Simulation summary

According to r2SCAN meta-GGA, Ba2SnB6O6S6 in R-3, #148 has a volume per atom of 20.4 Å³ per atom.